HSE gives Ga on Mg's site next to a vacancy of Mg in MgO (space group Fm-3m) (charge +1, spin 1, about C2v symmetry, nucleus: Mg with 6 O at 2.06 to 2.14 Å, 2.14 Å from the atom with the most spin, mean of 4 alike) (remark: the isotropic part lacks core polarization) an isotropic ²⁵Mg hyperfine coupling a of 1.06 MHz and an axial ²⁵Mg hyperfine coupling b (A∥ = a + 2b) of -0.11 MHz.
TASK gives Zn_Hf defect near the interface between amorphous HfO2 and the amorphous In3GaZn2O8 beneath it (2.0 Å from interface 1 in a-HfO2, coordinated by 8 O) (remark: one site in one model; shallow levels aren't counted; includes a wider rearrangement of the stack) a stable charge with the Fermi level at the VBM of amorphous In3GaZn2O8 of 2 e and a stable charge with the Fermi level at the CBM of amorphous In3GaZn2O8 of -2 e.
HSE gives defect complex of N_O and H near the interface of amorphous HfO2 on amorphous In2O3 (0.6 Å deep in a-In2O3, measured from interface 1) (remark: one site in one model; includes a wider rearrangement of the stack; the passivant doesn't stay bonded at the defect; not checked against measurements) a binding energy (positive if bound) relative to a free H atom (charge +3 before and after) of 3.42 eV.
r2SCAN+rVV10//rev-vdW-DF2 predicts that adsorbed BH2OC(CF3)(CHC(CF3)(O)) on Rh(100) (remark: the same calculation in rev-vdW-DF2 missed its lab check on binding energies; a lower, chelated state may have been missed; some starts fell apart, so it may be short-lived) has a harmonic free energy of adsorption at 10 Pa (200 °C) of -2.00 eV, a harmonic free energy of adsorption at 10 Pa (300 °C) of -1.71 eV and a harmonic free energy of adsorption at 10 Pa (400 °C) of -1.42 eV.
rev-vdW-DF2//r2SCAN+rVV10 gives the reaction N(g) → N(surface) on initially clean Ir(100) after adsorption of 13.6 N atoms per nm² (1.18 nm² surface cell) (remark: r2SCAN+rVV10 missed its lab check; a rebuilt layer, which a real surface needn't reach) a mean reaction energy (from zero up to this coverage) of -4.79 eV.
TASK on r2SCAN geometries predicts that heavily oxygen-doped 3C-SiC (F-43m, doping concentration 1.5×10²¹ cm⁻³, 3.12% C-site substitution) (neutral dopants in a periodic supercell, lattice constants fixed at the undoped r2SCAN values, 3m site symmetry, without SOC) (remark: not checked against measurements; another form is close in energy, and other methods may prefer it) has a Fermi level above the conduction band edge (undoped host with as many electrons in rigid bands) of 1.031 eV and a density of states at the Fermi level (undoped host with as many electrons in rigid bands) of 5.2e+21 per eV per cm³.
HSE06 on r2SCAN geometries predicts that a Ga atom (bonded to 4 O; to 5 O without the defect; 2.20 Å from the defect) at an O vacancy holding two H (charge +2; as one H on metal and a hydroxyl; the missing O was bonded to 3 Ga; nearest metals Ga at 1.8 Å, Ga at 1.8 Å, Ga at 2.3 Å, Ga at 2.9 Å and Ga at 3.3 Å) in amorphous Ga2O3 (remark: such values missed their lab check; a learned potential made the glass) has a quadrupole coupling C_Q of ⁷¹Ga of 15.0 MHz.
transition-state theory on RPBE with r2SCAN+rVV10's prefactor gives a Sb adatom on bare ZrN(100) (remark: the same calculation in r2SCAN+rVV10 missed its lab check on barriers; the program warned about an electronic state) a rate per path of hopping in the easiest direction (25 °C) of 3.1 s⁻¹, a rate per path of hopping in the easiest direction (100 °C) of 820 s⁻¹, a rate per path of hopping in the easiest direction (250 °C) of 480000 s⁻¹ and a rate per path of hopping in the easiest direction (400 °C) of 1.6e+07 s⁻¹.
rev-vdW-DF2 predicts that Mo-site Ga in free-standing 2H-MoSe2 single layer (remark: such values missed their lab check) has a transition level above valence band (+1/0) of -0.07 eV, a transition level below conduction band (+1/0) of 1.56 eV, a transition level relative to the vacuum level (+1/0) of -5.60 eV, a transition level above valence band (0/-1) of 0.85 eV, a transition level below conduction band (0/-1) of 0.64 eV and a transition level relative to the vacuum level (0/-1) of -4.68 eV.
r²SCAN predicts that a Zn atom (bonded to 4 O; 3.41 Å from the defect) at an O vacancy (charge 0; the missing O was bonded to 3 Ga; nearest metals Ga at 1.6 Å, Ga at 1.7 Å, Ga at 2.4 Å, Zn at 3.0 Å and Zn at 3.4 Å) in amorphous gallium-zinc oxide (1:1 Ga:Zn) (remark: such values missed their lab check; a learned potential made the glass) has a quadrupole coupling C_Q of ⁶⁷Zn of 28.6 MHz and a field-gradient asymmetry η of 0.29.
r2SCAN-D4//ωB97X-D3(BJ) gives the post-reactive complex for BBr2CH3 + Al(CH3)3 → BBr(CH3)2 + Al(CH3)2Br (ligand exchange, gas phase) (in the singlet electronic state) (remark: not checked against measurements) an enthalpy at 298 K relative to the separated reactants of -164.8 kJ/mol.
r2SCAN+rVV10 predicts that a short-circuited RuO2(100)/ZrO2(001)/RuO2(100) capacitor with a polar Pca2_1 film and O-terminated electrodes (8 cation planes thick, rutile RuO2 strained to fit the film, abrupt single-domain model, polarization counted from cubic fluorite, polarized from bottom to top, with one O moved from the film's outermost layer into the electrode at the bottom interface, one per 80 Å², neutral cell) (remark: not checked against measurements; an electrode reconstructed; the film's middle turned into the tetragonal phase) has a number of electrons that the defect gives the bottom electrode's own atoms (Bader) of -0.06, a number of electrons that the defect gives the top electrode's own atoms (Bader) of 0.51, a Bader charge of the moved O of -0.43 e and a depth of the moved O past the electrode's first metal plane of 1.73 Å.
rev-vdW-DF2//r2SCAN+rVV10 gives the reaction Al(OH)* + F* + H2O(g) → Al(OH)2* + HF(g) at a top Al atom (originally bonded to 3 F and 3 O) on surface-fluorinated α-Al2O3(0001), 10.2 F nm⁻² (rebuilt surface geometry, in-plane cell area 1.37 nm²) (remark: not checked against measurements; the surface has many rebuilt forms, and lower ones may exist) a reaction energy of the ligand's uptake of 0.09 eV.
HSE gives Cd on Ga's site next to P on N's site in wurtzite GaN (space group P63mc) (charge 0, spin 1/2, about Cs symmetry, nucleus: N with 3 Ga at 1.90 to 1.92 Å and 1 Cd at 2.13 Å, 3.46 Å from the atom with the most spin, mean of 3 alike) a principal ¹⁴N hyperfine value (smallest in size) of 0.80 MHz, a principal ¹⁴N hyperfine value (middle in size) of 0.86 MHz, a principal ¹⁴N hyperfine value (largest in size) of 12.3 MHz and a core-polarization part of the isotropic ¹⁴N hyperfine coupling of -3.77 MHz.
HSE06 on r2SCAN geometries predicts that an O atom (bonded to 1 In and 2 Ga; 2.56 Å from the defect) at an O vacancy with one H 2.9 Å away (charge -1; as H on metal; the missing O was bonded to 1 In and 2 Ga; the metals nearest to the vacant site are Ga at 1.4 Å, Ga at 1.6 Å, In at 2.2 Å, Ga at 2.8 Å and Ga at 3.5 Å) in amorphous indium gallium zinc oxide with an atomic ratio of In:Ga:Zn = 2:3:1 (remark: such values missed their lab check; a learned potential made the glass; metals trap two of the electrons, and in HSE06 such forms are almost never as stable as charge +1) has a quadrupole coupling C_Q of ¹⁷O of 4.54 MHz.
RPBE predicts that N diffusion along the coincidence interface of Cu(111) with N-terminated TiN(111) (4:3 supercell match, relative rotation 30°, with the strain (-2.4% and -2.4%) applied to TiN) (remark: the same calculation in r2SCAN missed its lab check; an idealized interface) has a migration barrier of the interstitial N (along [-101]) of 0.82 eV and a migration barrier of the interstitial N (along [1-21]) of 0.82 eV.